Q: What does PBEsol give for the band of the Ge-Cl stretch of Cl bonded to Ge (one mode per cell) at the reacting site after the step SiH3Cl(g) → SiH3* + Cl* (at the two atoms of one dimer (bare Ge and bare Ge)) on Si(001)-(2×1) surface terminated with hydrogen except at the reaction site (2.4 nm² cell) (remark: the product may have lower forms)?
A: The harm. freq. is 368 1/cm.